Calculated properties

Compound & Space group & System & Functional & Remark & Result & expt. \\
\hline
InGaAlP3 & P3m1 & - & DFT-PBEsol & - & hole mass (harmonic mean over directions) 0.236 m_e; shear modulus (Hill average) 41.99 GPa; Young's modulus (Hill average) 106.8 GPa; elastic constant C11 139.6 GPa; elastic constant C12 48.40 GPa & - \\
rhombohedral AlInS3 & R3c & (0001) biaxial strain, ε = -2% & DFT-PBEsol & - & hole mass (harmonic mean over directions) 0.617 m_e & - \\
InGaO3 & R3c & +1% biaxial strain in the (10-10) plane & DFT-PBEsol & doubtful & hole mass (harmonic mean over directions) 1.481 m_e & - \\
anatase O2Ti & I4_1/amd & (110) biaxial strain, ε = -0.5% & DFT-PBEsol & doubtful & hole mass (harmonic mean over directions) 1.394 m_e & unstrained O2Ti (anatase, I41/amd): hole mass 0.8 m_e \\
hexagonal MoS2Se2W & P-6m2 & (0001) biaxial strain, ε = +0.75% & PBE+D3(BJ) & - & hole mass (harmonic mean over directions) 0.722 m_e; energy relative to the unstrained cell 1.532 meV/atom; mean in-plane stress, positive in tension 1.899 GPa & - \\
orthorhombic B2Mg3Se6 & Pnnm & - & DFT-PBE & - & hole mass (harmonic mean over directions) 0.975 m_e & - \\
B3 BeS & - & - & DFT-r2SCAN & - & hole mass (harmonic mean over directions) 0.467 m_e & - \\
I-AuBr & I41/amd & - & PBE+D3(BJ) & - & hole mass (harmonic mean over directions) 0.429 m_e & - \\
tetragonal Ba2O6SnZr & P4/mmm & - & vdW-DF-C09 & doubtful & hole mass (harmonic mean over directions) 1.157 m_e & - \\
Sr2InVO6 & Fm-3m & - & mBJ & doubtful & hole mass (harmonic mean over directions) 1.431 m_e & - \\
rhombohedral CrIn6O12 & R-3 & - & SCAN & - & hole mass (harmonic mean over directions) 5.700 m_e & - \\
Al2CS & R3m & -3.6% biaxial strain in the (0001) plane, other dimensions held & DFT-PBE & doubtful & hole mass (harmonic mean over directions) 0.522 m_e & - \\
monoclinic ordered SnS1.5Se0.5 & Pm & (100) biaxial strain, ε = +1% & PBE+D3(BJ) & - & hole mass (harmonic mean over directions) 0.593 m_e; energy relative to the unstrained cell 1.847 meV/atom; mean in-plane stress, positive in tension 1.345 GPa & - \\
orthorhombic GeSe & - & +0.75% [001] uniaxial strain & rev-vdW-DF2 & - & hole mass (harmonic mean over directions) 0.355 m_e & - \\
GaB2P3 & I-4m2 & - & DFT (LDA) & doubtful: the gap is so narrow that the bands may be inverted & hole mass (harmonic mean over directions) 0.247 m_e & - \\
trigonal ordered Ga0.5Al0.5N & P3m1 & (11-20) biaxial strain, ε = +0.75% & DFT-PBE & - & hole mass (harmonic mean over directions) 0.624 m_e; energy relative to the unstrained cell 1.427 meV/atom; mean in-plane stress, positive in tension 2.849 GPa & - \\